monoclinic CaInF5 (#15) by r²SCAN => shear modulus 23 GPa, Young's modulus 65 GPa
tetragonal KLiSe (#129) by r2SCAN+rVV10 => shear modulus 17 GPa, Young's modulus 42 GPa
rhombohedral NiGeO3 (#148) by r2SCAN+U+rVV10 => shear modulus 108 GPa, Young's modulus 278 GPa
orthorhombic ScVMo (#74) by r²SCAN => shear modulus 33 GPa, Young's modulus 92 GPa
rhombohedral CsLaTe2 (#166) by r2SCAN+rVV10 => shear modulus 15 GPa, Young's modulus 39 GPa
trigonal In2VSe4 (#164) by r2SCAN+rVV10 => shear modulus 17 GPa, Young's modulus 45 GPa
hexagonal Hf4GaN2 (#194) by r²SCAN => shear modulus 111.2 GPa, Young's modulus 277 GPa
orthorhombic MnUO4 (#74) by r2SCAN+U => shear modulus 53 GPa, Young's modulus 134 GPa
triclinic ordered K0.125Na0.875AlSiO4 (#1) by r²SCAN => shear modulus 41 GPa, Young's modulus 95 GPa
triclinic Ca5Al2Si3O14 (#1) by r²SCAN => shear modulus 37 GPa, Young's modulus 94 GPa
pilsenite (Bi4Te3) (#166) by r2SCAN+D4 => shear modulus 20 GPa, Young's modulus 51 GPa
SrCuO2 (Cmcm) by r2SCAN+U => shear modulus 48 GPa, Young's modulus 125 GPa
Ca3AsBr3 (Pm-3m) by r²SCAN => shear modulus 26 GPa, Young's modulus 63 GPa
trigonal GeAs4Te7 (#164) by r2SCAN+D4 => shear modulus 25 GPa, Young's modulus 60 GPa
orthorhombic LaVO3 (#62) by r²SCAN => shear modulus 73.3 GPa, Young's modulus 194 GPa
orthorhombic Rb2AlH5 (#62) by r²SCAN => shear modulus 16 GPa, Young's modulus 39 GPa